[HSE06 hybrid DFT] orthorhombic W4C3 (space group #65): calculated band gap = 0.00 eV
[HSE06 hybrid DFT] Y3CuIn2Al3 (space group P-62m): calculated band gap = 0.00 eV
[HSE06 hybrid DFT] GaP (space group P-6m2) (remark: doubtful: it includes the strain energy of another functional's geometry): energy of formation = 0.16 eV per atom [experiment: GaP (cubic, F-43m): formation enthalpy = -102 kJ/mol]
[HSE06 hybrid DFT] monoclinic InB3As2SbP (space group #6): volume = 18.8 Å³ per atom
[DFT (PBEsol)] CdGaAlSTe2Se (space group P1): hole mass (harmonic mean over directions) = 0.281 m_e, shear modulus (Hill average) = 18.81 GPa, Young's modulus (Hill average) = 47.78 GPa, highest zone-centre vibration of the computed cell = 399.0 cm⁻¹, energy of mixing from CdGaAlSSe3 and CdGaAlSTe3 in the P1 structure = 4.705 meV/atom, Poisson's ratio (Hill average) = 0.270
[DFT (PBEsol)] tetragonal TaNb2Pt3 (space group #123): volume = 15.9 Å³ per atom
[DFT (PBEsol)] rhombohedral SnHg3ZnTe5 (space group #160) (remark: without LO-TO splitting): top optical phonon = 172 cm⁻¹
[DFT (PBEsol)] Mg2Pb3S3Se2 (space group R-3m), +2% biaxial strain in the (10-10) plane, other dimensions held: energy relative to the unstrained cell = 8.105 meV/atom, mean in-plane stress, positive in tension = 2.637 GPa
[r2SCAN meta-GGA] monoclinic KCuH2 (space group #12), uniaxially strained by +3% along [001], zero transverse strain: energy relative to the unstrained cell = 1.719 meV/atom, uniaxial stress, positive in tension = 1.143 GPa
[r2SCAN meta-GGA] AgCu2AsTe4 (space group I-42m): volume = 28.0 Å³ per atom
[r2SCAN0+SOC] monoclinic K2CaSn2S4 (space group #12), biaxially strained by +1.2% in the (100) plane: calculated band gap = 2.32 eV
[MACE-MPA-0 (machine-learned potential)] trigonal TlGa3Al2P6 (space group #156): energy of formation = -0.37 eV per atom